Calculated properties

MnInCr4Se8 [F-43m], at 600 K by r²SCAN (remark: metallic, and in good metals electrons carry most of the heat; the lattice part leaves out scattering by electrons, so may be too high) => κL 3.2 W/m-K, lattice thermal conductivity without isotope scattering 3.2 W/m-K, phonon thermal conductivity κph in grains of size 100 nm 2.2 W/m-K, phonon thermal diffusivity 1.8 mm²/s, volumetric specific heat at constant volume 1.81 MJ/(m³ K), Cv-weighted anharmonic phonon linewidth as % of frequency 1.9